| Crystal | Symmetry | System | Method | Remark | Result |
|---|---|---|---|---|---|
| AlH(N(CH₃)₃) adsorbed on the Ni (111) facet | - | - | optB88-vdW//rev-vdW-DF2 | the same calculation in rev-vdW-DF2 missed its lab check; some starts fell apart, so it may be short-lived | formation energy (reference phases: Al(s), CH₄(g), NH₃(g), H₂(g)) 0.17 eV |
| 3C-carborundum | - | As_Si center, charge +1, defect conc. 1E20 cm-3, w/o free-carrier scattering | HSE06 (partly with r2SCAN force constants) + T-matrix and Boltzmann transport | the same calculation in r2SCAN missed its lab check on dopants that give free carriers; the defect's scattering is probably a little low; may not be converged in the phonon mesh | phonon thermal conductivity degradation (T = 300 K) 49 %; excess thermal resistivity at 300 K 1.8 m K/kW |
| solid Ti2(C4H10Se2)Cl8 (C4H10Se2 has SMILES CC[Se][Se]CC) | - | molecules packed in space group P3121, Z(primitive) = 3 | PBE0-D4//rev-vdW-DF2 | the same calculation in rev-vdW-DF2 missed its lab check on differences between like compounds; melting and decomposition are ignored; this method overstates metal-organics' vapor pressures, on average over tenfold | log10 VP (Pa, 25 °C) -5.3; log10 VP (Pa, 175 °C) 1.9; log10 VP (Pa, 225 °C) 3.4; log10 VP (Pa, 275 °C) 4.5; temperature for a sublimation pressure of 1 Torr 454 K |
| CH₂CHCHCH₂O* dissociation to CH₂CHCHCH₂* + O* at the (0001) surface of ruthenium | - | - | optB88-vdW//rev-vdW-DF2 | the same calculation in rev-vdW-DF2 missed its lab check | activation energy from the adsorbed reactant 0.66 eV |
| w-Al₀.₇₅Sc₀.₂₅N:La with La at 16.7% of cation sites | - | (0001) layer under equibiaxial strain of +1%, one Al₂₈Sc₁₂La₈N₄₈ special quasi-random cell, domain-wall-free polarity inversion through the h-BN-like layered structure | r2SCAN+rVV10 | - | VTS per cation 24.30 Å³; transition-state c/a ratio 1.431; computed Eg (at the transition state) 1.7 eV |
| Ta(NtBu)(NEt2)3 adsorbed on bare monoclinic HfO2(-111) | - | adsorbed as the whole molecule, 0.57 per square nanometre | rev-vdW-DF2//r2SCAN+rVV10 | not checked against measurements | adsorption energy (negative if bound) -2.12 eV |
| amorphous In-Ga-Zn-O (In:Ga:Zn = 2:3:1) | - | In atom (bonded to 5 O; to 6 O without the defect; 2.33 Å from the defect) at an O vacancy (charge 0; the missing O was bonded to 2 In and 1 Ga; nearest metals In at 2.2 Å, In at 2.3 Å, Ga at 2.9 Å, In at 3.0 Å and Zn at 3.4 Å) | r2SCAN | not checked against measurements; a learned potential made the glass; it may ionize in a larger cell; with the core hole its sign may differ | In 1s binding energy shift without final-state effects, relative to the In average in the defect-free film 0.36 eV; initial-state indium 1s core-electron binding energy minus that of the same atom without the defect 0.42 eV |
| amorphous In-Ga-Zn-O (In:Ga:Zn = 1:3:2) | - | Zn atom (bonded to 4 O; 3.59 Å from the defect) at an O vacancy holding one H (charge -1; as H on metal; the missing O was bonded to 1 In, 1 Ga and 2 Zn; nearest metals Ga at 1.5 Å, Zn at 1.9 Å, Zn at 2.6 Å, In at 2.7 Å and Ga at 3.6 Å) | LAK on r2SCAN geometries | such values missed their lab check; a learned potential made the glass; it may ionize in a larger cell; metals trap two of the electrons, and in HSE06 such forms are almost never as stable as charge +1 | C_Q (e²qQ/h) of ⁶⁷Zn 23.2 MHz |
| gaseous CClI | - | name: chloroiodomethylene | binary-encounter-Bethe (BEB) theory on Hartree-Fock orbitals with an ωB97M-V threshold | not checked against measurements | maximum total electron ionization cross section σ_max 9.94 Å²; electron energy at the ionization cross section maximum 63 eV |
| bare wurtzite ZnO(10-10) | - | etch step CH2F2(g) → CH2F (on 1 O and 1 Zn) + F (on 1 Zn) (CH2F2 breaking its C-F bond), 1.34 nm² cell | RPBE//r2SCAN+rVV10 | not checked against measurements | intrinsic activation barrier (referenced to the adsorbed reactants) 1.36 eV; TS energy relative to isolated reactants 1.38 eV; reverse activation barrier 2.28 eV |
| AlNi₂Sc | Fm3̄m, No. 225 | monocrystalline with (001) top facet, current flow along [110], zero surface specularity | r2SCAN + a Boltzmann size-effect model | not checked against measurements; its bulk resistivity comes from a calculation that missed its lab check | resistivity at 295 K for a film thickness of 5 nm 17.4 μΩ-cm; resistivity at 295 K for a film thickness of 10 nm 15.5 μΩ-cm; resistivity at 295 K for a film thickness of 20 nm 14.5 μΩ-cm |
| first transition state in the aqueous cleavage of the W-O bond of WO2(OH)-OWO2OH (a cluster model of WO3) by NH2OH (by its O) | - | 3 further explicit waters, etchant at 1 mol/L, a path on which the metal first binds the new group; at this point: W-O forms and H transfer | ωB97M-V/SMD//B3LYP-D4 | - | WBI of the W–O bond to the leaving group 0.88; intrinsic atomic orbital partial charge on the central tungsten atom 2.07 e; partial charge on the leaving oxygen from intrinsic atomic orbital analysis -0.83 e |
| single Mo adatom on monolayer h-BN | - | - | transition-state theory on r2SCAN+rVV10 | this method missed its lab check on barriers; the prefactor is assumed, and may be tenfold off; only a scale, as the barrier is under 3 kT | hopping rate per path in the easiest direction at 25 °C 5.7e+12 s⁻¹; hopping rate per path in the easiest direction at 100 °C 7.3e+12 s⁻¹; hopping rate per path in the easiest direction at 250 °C 1e+13 s⁻¹; hopping rate per path in the easiest direction at 400 °C 1.4e+13 s⁻¹ |
| low-cristobalite SiO₂ (101) facet carrying trimethylsilyloxy groups at 2.4/nm² and OH at 2.4/nm² | - | F atom (in F3Si; bonded to Si; one of 3 alike) of reacted SiF4 (split into CH3F3Si (with CH3 from the slab, with no bond to the surface) and F (on Si)), at a coverage of 0.61/nm² | r2SCAN on r2SCAN+rVV10 geometries | one of several forms of this termination; other products may be lower | Bader effective charge of fluorine in the ground state -0.84 e; final-state partial charge on F from Bader analysis, including the charge of the core hole 0.00 e; adsorbate's uptake of Bader electrons in response to core ionisation (overstates the charge transfer) 0.18; initial-state ΔBE(F 1s) range across like atoms (max − min) 0.12 eV |
| gas-phase reaction SnH2F2 → SnHF2 + H | - | - | a collision-limit estimate on PBE0-D3(BJ) | not checked against measurements | upper-limit estimate of log10(k∞ / s⁻¹) at T = 200 °C -15.3; upper-limit estimate of log10(k∞ / s⁻¹) at T = 300 °C -9.6; upper-limit estimate of log10(k∞ / s⁻¹) at T = 400 °C -5.7 |
| amorphous InGaZnO4 of low density (5.53 g/cm³) | - | O atom (neighbours Ga at 1.86 Å (which has 3 O), Zn at 2.04 Å (5 O), Zn at 2.05 Å (4 O), Zn at 2.06 Å (5 O); 2.8 Å from the defect) at an O vacancy (charge +1; the missing O was bonded to 2 In and 1 Ga; nearest metals Ga at 1.8 Å, In at 2.4 Å, In at 3.0 Å, Zn at 3.1 Å and In at 3.4 Å) | r2SCAN | not checked against measurements; a learned potential made the glass; it may ionize in a larger cell; this form is never the stable one in HSE06 | ¹⁷O Fermi contact term -82.0 MHz; principal value of A(¹⁷O) with the smallest magnitude -68.0 MHz; ¹⁷O hyperfine tensor eigenvalue of second-largest magnitude -69.0 MHz; principal ¹⁷O HFCC (largest in magnitude) -107 MHz |